{"compound": "PaMnKSe₄", "space_group": "P2₁/m, monoclinic", "method": "r2SCAN+rVV10", "E_form [eV atom⁻¹]": -1.33}
{"compound": "Ce3TcI3", "space_group": "P21/m", "method": "r2SCAN+rVV10", "E_form [eV atom⁻¹]": -1.05}